C6H24Cl6N3Sb (P-1) by r2SCAN+rVV10 shifted to the HSE06 gap -> static refractive index n(0) 1.71, high-frequency dielectric constant 2.93, real refractive index (589 nm) 1.75, Δn(λ → ∞) 0.059, birefringence (λ = 589 nm) 0.070, Abbe number 28
La2GeI2 (P-3m1) by r2SCAN+rVV10 shifted to the HSE06 gap -> static refractive index n(0) 3.32, high-frequency dielectric constant 11.0, real refractive index (589 nm) 2.70, Δn(λ → ∞) 0.705, birefringence (λ = 589 nm) 0.494, optical absorption edge at 1 μm⁻¹ (direct transitions only) 0.74 eV
MgCrF5 (P2_1/c) by r2SCAN+U shifted to the HSE06 gap -> static refractive index n(0) 1.48, high-frequency dielectric constant 2.20, real refractive index (589 nm) 1.49, Δn(λ → ∞) 0.017, birefringence (λ = 589 nm) 0.016, Abbe number 66
Tl2InBr3 (R-3c) by r2SCAN+rVV10 shifted to the HSE06 gap -> static refractive index n(0) 2.29, high-frequency dielectric constant 5.25, real refractive index (589 nm) 2.49, Δn(λ → ∞) 0.146, birefringence (λ = 589 nm) 0.200, optical absorption edge at 1 μm⁻¹ (direct transitions only) 2.01 eV
LiSr3As2H (Pnma) by r2SCAN shifted to the HSE06 gap -> static refractive index n(0) 2.60, high-frequency dielectric constant 6.78, real refractive index (589 nm) 3.01, Δn(λ → ∞) 0.017, birefringence (λ = 589 nm) 0.112, optical absorption edge at 1 μm⁻¹ (direct transitions only) 2.29 eV
ZrP2O6F2 (P-3m1) by r2SCAN+rVV10 shifted to the HSE06 gap -> static refractive index n(0) 1.62, high-frequency dielectric constant 2.64, real refractive index (589 nm) 1.64, Δn(λ → ∞) 0.069, birefringence (λ = 589 nm) 0.074, Abbe number 53
RbTl3Br4 (Cmmm) by r2SCAN+rVV10 shifted to the HSE06 gap -> static refractive index n(0) 2.04, high-frequency dielectric constant 4.15, real refractive index (589 nm) 2.13, Δn(λ → ∞) 0.003, birefringence (λ = 589 nm) 0.003, Abbe number 14
Cd2ZnTeO6 (R3) by r2SCAN shifted to the HSE06 gap -> static refractive index n(0) 2.03, high-frequency dielectric constant 4.11, real refractive index (589 nm) 2.08, Δn(λ → ∞) 0.036, birefringence (λ = 589 nm) 0.036, optical absorption edge at 1 μm⁻¹ (direct transitions only) 3.48 eV
Li2CeAcSe4 (P2/m) by r2SCAN+rVV10 shifted to the HSE06 gap -> static refractive index n(0) 2.27, high-frequency dielectric constant 5.16, real refractive index (589 nm) 2.36, Δn(λ → ∞) 0.075, birefringence (λ = 589 nm) 0.086, optical absorption edge at 1 μm⁻¹ (direct transitions only) 2.74 eV
RbNaTcBr6 (P-31c) by r2SCAN+rVV10 shifted to the HSE06 gap -> static refractive index n(0) 1.90, high-frequency dielectric constant 3.61, real refractive index (589 nm) 2.01, Δn(λ → ∞) 0.005, birefringence (λ = 589 nm) 0.010, Abbe number 9.3
Na2Cd(PO4)F (Pnma) by r2SCAN shifted to the HSE06 gap -> static refractive index n(0) 1.59, high-frequency dielectric constant 2.52, real refractive index (589 nm) 1.60, Δn(λ → ∞) 0.009, birefringence (λ = 589 nm) 0.010, Abbe number 62
Li2SrUCl8 (Cmmm) by r2SCAN+U shifted to the HSE06 gap -> static refractive index n(0) 1.69, high-frequency dielectric constant 2.86, real refractive index (589 nm) 1.72, Δn(λ → ∞) 0.061, birefringence (λ = 589 nm) 0.069, Abbe number 36